- Co2Cu2In2BiSb in P1, P1 order with 67% unlike pairs: SevenNet-l3i5 (machine-learned potential) mean atomic volume 17.8 Å³/atom
- MoCo$_{4}$Al$_{5}$ in P4/mmm, tetragonal, under biaxial strain of -2.4% in the (001) plane: r²SCAN mean atomic volume 11.9 Å³/atom